According to r2SCAN meta-GGA, vacancy-trapped chlorine in cubic Nb (Im$\bar{3}$m) (vacancies in thermal equilibrium, HCl and H$_2$ partial pressures of 1 bar each, neglecting compound formation) (remark: not checked against measurements) has a log10 of the solubility in Cl atoms per host atom (100 °C) of -29.3, a log10 of the solubility in Cl atoms per host atom (400 °C) of -18.0 and a log10 of the solubility in Cl atoms per host atom (800 °C) of -12.6.